Q: What does HISS give for AsCsNa2 (No. 59)?
A: The theoretical widest gap near the Fermi level is 0.964 eV and the theoretical gap between filled and empty levels is 0.964 eV.

Task: estimate the HISS result for Sn incorporated on the Pt sublattice in a sheet of PtTe2 (1 in 12).
Answer: theoretical widest gap near the Fermi level 1.217 eV and theoretical gap between filled and empty levels 1.217 eV